DFT results

PBEsol run on TaNbN2 (P-6m2), (11-20) surface, 8.8 Å film finished: mean nearest-neighbour distance = 2.139 angstrom, slab thickness d between the centres of the outermost atoms = 7.157 angstrom, minimum nearest-neighbour distance = 2.033 angstrom
PBEsol run on ordered Mg0.5Zn0.5Sn3O4, freestanding sheet finished: mean nearest-neighbour distance = 2.096 angstrom, thickness between the outermost atoms = 2.404 angstrom, lattice parameter a = 7.727 angstrom, length of lattice vector b = 15.14 angstrom, mean bond length at the Mg site for 4-fold coordination = 1.987 angstrom, mean bond length at the Zn site for 4-fold coordination = 1.989 angstrom
PBEsol run on ordered CdSe0.5Te0.5 (11-20) (R3m, no. 160), 8.9 Å film finished: mean nearest-neighbour distance = 2.635 angstrom, slab thickness d between the centres of the outermost atoms = 7.467 angstrom, minimum nearest-neighbour distance = 2.579 angstrom
PBEsol run on ordered Sc0.5Al0.5N (11-20) (P3m1, no. 156), 10.0 Å film finished: mean nearest-neighbour distance = 1.904 angstrom, slab thickness d between the centres of the outermost atoms = 8.585 angstrom, minimum nearest-neighbour distance = 1.811 angstrom
PBEsol run on GaAlN2 (R-3m), (11-20) surface, 5.8 Å film finished: mean nearest-neighbour distance = 1.931 angstrom, slab thickness d between the centres of the outermost atoms = 4.379 angstrom, minimum nearest-neighbour distance = 1.902 angstrom
PBEsol run on MnFeNi (I4mm), (100) surface, 3.6 Å film finished: mean nearest-neighbour distance = 2.371 angstrom, slab thickness d between the centres of the outermost atoms = 2.956 angstrom, minimum nearest-neighbour distance = 2.228 angstrom
PBEsol run on CsCl-type IrAl (110), 8.5 Å film finished: mean nearest-neighbour distance = 2.541 angstrom, slab thickness d between the centres of the outermost atoms = 6.567 angstrom, minimum nearest-neighbour distance = 2.499 angstrom
PBE run on Zr2PtNi (010) (P21/m, no. 11), 6.3 Å film finished: mean nearest-neighbour distance = 2.629 angstrom, slab thickness d between the centres of the outermost atoms = 4.349 angstrom, minimum nearest-neighbour distance = 2.570 angstrom
PBE+D3(BJ) run on ordered InTe0.5Se0.5 (Cm, no. 8), freestanding sheet, 2 layers finished: mean nearest-neighbour distance = 2.727 angstrom, thickness between the outermost atoms = 14.39 angstrom, mean interlayer distance = 8.594 angstrom
PBE run on ordered Sb2Se1.5Te1.5 (010) (C2/m, no. 12), 6.2 Å film finished: mean nearest-neighbour distance = 2.750 angstrom, slab thickness d between the centres of the outermost atoms = 4.373 angstrom, minimum nearest-neighbour distance = 2.584 angstrom
PBEsol run on ordered Sc0.5In0.5N (110) (P4/mmm, no. 123), 9.1 Å film finished: mean nearest-neighbour distance = 2.212 angstrom, slab thickness d between the centres of the outermost atoms = 6.943 angstrom, minimum nearest-neighbour distance = 2.139 angstrom
r2SCAN run on ordered Ga1.5Al0.5NP (010) (Cm, no. 8), 5.3 Å film finished: mean nearest-neighbour distance = 1.992 angstrom, slab thickness d between the centres of the outermost atoms = 4.237 angstrom, minimum nearest-neighbour distance = 1.793 angstrom
PBE run on ordered PtSi0.5Ge0.5 (010) (Pmc21, no. 26), 12.2 Å film finished: mean nearest-neighbour distance = 2.423 angstrom, slab thickness d between the centres of the outermost atoms = 10.73 angstrom, minimum nearest-neighbour distance = 2.344 angstrom
PBE run on W3SiGe5 (010) (Fmm2, no. 42), 14.1 Å film finished: mean nearest-neighbour distance = 2.599 angstrom, slab thickness d between the centres of the outermost atoms = 12.11 angstrom, minimum nearest-neighbour distance = 2.500 angstrom
PBEsol run on In2GaAl2As5 (Cm), (010) surface, 6.2 Å film finished: mean nearest-neighbour distance = 2.486 angstrom, slab thickness d between the centres of the outermost atoms = 4.796 angstrom, minimum nearest-neighbour distance = 2.429 angstrom
PBE+D3(BJ) run on β-gallium(II) selenide, freestanding sheet, 1 layer finished: mean nearest-neighbour distance = 2.461 angstrom, thickness between the outermost atoms = 4.817 angstrom, lattice parameter a = 3.767 angstrom